First-principles data

ilmenite NaSbO3 (R-3) was studied in PBE (remark: doubtful: it includes the strain energy of another functional's geometry), where its ΔE_f equals -1.45 eV per atom.
Within LDA, SnTiHf₂S₄Se₄ (Cm, no. 8) (remark: doubtful: it includes the strain energy of another functional's geometry) is found to have a ΔE_f of -1.13 eV per atom.
CdMgF₄ (Cmmm, no. 65) was studied in PET-MAD-S 1.6 (machine-learned potential), where its ΔE_f equals -3.14 eV per atom.
Within vdW-DF-cx, Ge₂BiSb₃Te₈ (Pm, no. 6) (remark: doubtful: it includes the strain energy of another functional's geometry) is found to have a ΔE_f of -0.14 eV per atom.